First-principles data

r²SCAN+U run on CaO₅PTi (C2/c) finished: conduction-band density-of-states effective mass = 4.6 m_0, 300 K effective density of conduction-band states NC = 2.5e+20 cm^-3, energy separation to the next conduction band of the same spin = 0.14 eV, hole effective mass mp* = 12 m_0, hole DOS effective mass = 14 m_0, effective density of states for holes at T = 300 K = 1.3e+21 cm^-3
r²SCAN+rVV10 run on AsCuRb₂ (Cmcm) finished: conduction-band density-of-states effective mass = 0.57 m_0, 300 K effective density of conduction-band states NC = 1.1e+19 cm^-3, energy difference between the first and second conduction bands = 0.02 eV, hole effective mass mp* = 3.2 m_0, hole DOS effective mass = 2.9 m_0, effective density of states for holes at T = 300 K = 1.2e+20 cm^-3
r2SCAN run on F₄Hf (I4₁/amd) finished: conduction-band density-of-states effective mass = 15 m_0, 300 K effective density of conduction-band states NC = 1.5e+21 cm^-3, energy difference between the first and second conduction bands = 0.22 eV, hole effective mass mp* = 3.1 m_0, hole DOS effective mass = 4.2 m_0, effective density of states for holes at T = 300 K = 2.2e+20 cm^-3
r²SCAN+rVV10 run on C₇H₇CuINO (P2₁2₁2₁) finished: conduction-band density-of-states effective mass = 6.9 m_0, 300 K effective density of conduction-band states NC = 4.5e+20 cm^-3, energy difference between the first and second conduction bands = 0.00 eV, hole effective mass mp* = 1.2 m_0, hole DOS effective mass = 3.6 m_0, effective density of states for holes at T = 300 K = 1.7e+20 cm^-3
r2SCAN run on LiO₅RbSi₂ (P2₁) finished: conduction-band density-of-states effective mass = 0.48 m_0, 300 K effective density of conduction-band states NC = 8.5e+18 cm^-3, energy difference between the first and second conduction bands = 2.24 eV, hole effective mass mp* = 22 m_0, hole DOS effective mass = 22 m_0, effective density of states for holes at T = 300 K = 2.7e+21 cm^-3
r²SCAN+U run on AgF₆HMn (P1) finished: conduction-band density-of-states effective mass = 1.5 m_0, 300 K effective density of conduction-band states NC = 4.7e+19 cm^-3, energy separation to the next conduction band of the same spin = 2.13 eV, opposite-spin CB edge relative to the overall CB minimum = 3.80 eV, hole effective mass mp* = 1.5 m_0, hole DOS effective mass = 2.1 m_0
r2SCAN run on Ba2SrIn2O6 (I4/mmm) finished: conduction-band density-of-states effective mass = 0.38 m_0, 300 K effective density of conduction-band states NC = 5.8e+18 cm^-3, energy difference between the first and second conduction bands = 1.82 eV, hole effective mass mp* = 0.99 m_0, hole DOS effective mass = 2.0 m_0, effective density of states for holes at T = 300 K = 7.1e+19 cm^-3
r²SCAN+U run on SrCmVO₄ (Aem2) finished: conduction-band density-of-states effective mass = 3.2 m_0, 300 K effective density of conduction-band states NC = 1.4e+20 cm^-3, energy separation to the next conduction band of the same spin = 0.05 eV, opposite-spin CB edge relative to the overall CB minimum = 0.56 eV, hole effective mass mp* = 3.9 m_0, hole DOS effective mass = 6.1 m_0